First-principles data

With DFT (r2SCAN), we obtain for UNF (P4/nmm) an electron effective mass in the ab plane of 4.8 m₀. Calculations on LiBa2LaTe4 (P2/m) with r2SCAN+rVV10 yield a b-axis electron effective mass of 0.30 m₀, a conduction-band effective mass along the [101] axis of 0.31 m₀ and a conduction-band effective mass along the [10−1] axis of 3.1 m₀.